Simulation summary

According to RPBE on r2SCAN+rVV10 geometries, one vanadium atom on an unsupported, defect-free monolayer of 1T-TiS2 (remark: not checked against measurements) has a barrier to cross the sheet from its landing position of 1.52 eV. According to DFT-PBEsol, tetragonal Nb3Be2 in P4/mbm (structure optimized with r2SCAN) has an average carrier speed at the Fermi level of 3.60 ×10⁵ m/s. According to DFT-PBEsol, the band of the O-H stretch of hydrogen-bonded OH bonded to Si (the higher in wavenumber of 2 such; one mode per cell) at the reacting site after the step O-H* + SiH3(NiPr2) → O-SiH3* + HNiPr2 on OH-terminated amorphous SiO2 (4.1 OH nm⁻²) (A_cell = 1.5 nm²) (remark: not checked against measurements; one small patch, and a learned potential made the glass; the product may have lower forms; rough, from few k-points) has an in-plane infrared intensity Ix + Iy per cell of 860 km/mol. According to B2GP-PLYP-D3(BJ)//ωB97X-D3(BJ), the gas-phase ion-pair formation e⁻ + WCl5(PMe3) → WCl4(PMe3)⁺ + Cl⁻ + e⁻ (remark: not checked against measurements) has a thermochemical threshold at 0 K of 6.52 eV. At the r2SCAN+rVV10 level, Sc/P co-doped tetragonal HfO2 (P42/nmc) with 9.38% Sc and 9.38% P on the cation sites (relaxed lattice parameters and positions (zero stress), one Hf26Sc3P3O64 SQS, no configurational averaging) (remark: the tetragonal cell is distorted, and is tetragonal only on average) shows a density (ρ) of 9.290 g/cm^3. According to r2SCAN+rVV10, an isolated slab with 12 metal-atom layers built from bulk P42/nmc Hf0.5Zr0.5O2 in the (112) orientation (Miller indices referred to a 3.6 × 3.6 × 5.2 Å cell, alternating Hf and Zr planes, clean surface) (remark: not checked against measurements) has an energy of the parent bulk crystal relative to the bulk monoclinic (P21/c) phase of 94.9 meV per cation. At the HSE06 on r2SCAN+rVV10 geometries level, a stack of α-In2Se3 (fourfold side down), α-In2Se3 (fourfold side down) and α-In2Se3 (fourfold side up) (bottom to top) in AbBcA CbBaC AcBbA stacking (stacking notation starts at the bottom, capitals mark anions) (remark: not checked against measurements) shows a ⟨φ⟩_2 − ⟨φ⟩_1 (layer averages of the electrostatic potential at the atoms, numbered from the lowest layer) of -1357.3 mV and a ⟨φ⟩_3 − ⟨φ⟩_2 (layer averages of the electrostatic potential at the atoms, numbered from the lowest layer) of -14.1 mV. At the DFT-r2SCAN level, a Si_C center in 4H-carborundum (4H polytype, charge state 0, C_3v symmetry) shows a ⟨d(Si–Si)⟩ over 4 Si neighbors of the defect Si of 2.145 Å and a total spin magnetic moment of 0 μB.